HSE06+D3(BJ) run on C14H14N4Se6 [P-1, triclinic] finished: E_f = 0.09 eV/atom
vdW-DF3-opt2 run on PbZnSe2 [Pmmn, orthorhombic] finished: E_f = -0.47 eV/atom
LDA run on NiAuSn8 [C222, orthorhombic] (remark: doubtful: it includes the strain energy of another functional's geometry) finished: E_f = -0.12 eV/atom
r2SCAN+rVV10 run on Ca2MnSbO6 [C2/m, monoclinic] (remark: not the ground state) finished: E_f = -2.55 eV/atom
PET-OMat-S (machine-learned potential) run on Sr2PdI [P21/m, monoclinic] finished: E_f = -1.03 eV/atom
MACE-MPA-0 (machine-learned potential) run on KBeP [P63/mmc] finished: E_f = -0.44 eV/atom
PET-OMat-S (machine-learned potential) run on Ge3Sc2Se3Te3 [R3m, rhombohedral] (remark: doubtful: it includes the strain energy of another functional's geometry) finished: E_f = -0.67 eV/atom
LAK run on Ta2Nb2CrN5 [P-6m2, hexagonal] (remark: doubtful: it includes the strain energy of another functional's geometry) finished: E_f = -1.01 eV/atom
PET-OMAD-S (machine-learned potential) run on ordered Sr0.5Ca0.5CuAs [P-3m1, trigonal] finished: E_f = -0.82 eV/atom
GGA-PBEsol run on Li2FeBr5 [Cm, monoclinic] finished: E_f = -1.07 eV/atom
GGA-PBEsol run on In3Ga2AlP6 [Pm] finished: E_f = -0.32 eV/atom
r²SCAN run on ordered In0.6Al0.4As0.8Sb0.2 [R3m, rhombohedral] finished: E_f = -0.39 eV/atom
rev-vdW-DF2 run on Al2NP [Pmma, orthorhombic] finished: E_f = -0.69 eV/atom
vdW-DF3-opt2 run on Ti5Ir6Al [Immm] finished: E_f = -0.92 eV/atom
SevenNet-0 (machine-learned potential) run on LaNiCuSi2 [P4/nmm, tetragonal] finished: E_f = -0.73 eV/atom
rVV10 run on C6H4BClF3NO2 [C2/c, monoclinic] finished: E_f = -0.82 eV/atom
r²SCAN run on TeSe3O [P1, triclinic] (remark: doubtful: it includes the strain energy of another functional's geometry) finished: E_f = -0.21 eV/atom
HSE06 run on δ-UO3 finished: E_f = -3.23 eV/atom; vs measured: formation enthalpy -291.5 kcal/mol (δ, cubic, 298 K)
r²SCAN run on tetragonal Ba2CaReO6 finished: E_f = -2.77 eV/atom
r²SCAN run on Ag2Au5 [R-3m, rhombohedral] finished: E_f = -0.04 eV/atom
GGA-PBEsol run on Fe2Pt3Pd7 [C2/m] finished: E_f = -0.10 eV/atom
GGA-PBEsol run on CoRu2Pd3 [R32, rhombohedral] finished: E_f = 0.21 eV/atom
r²SCAN run on ordered Mg0.5Zn0.5Rh2Ga [I-4m2, tetragonal] finished: E_f = -0.70 eV/atom
MACE-MPA-0 (machine-learned potential) run on Sr2HfNbO6 [P4/mmm, tetragonal] finished: E_f = -3.20 eV/atom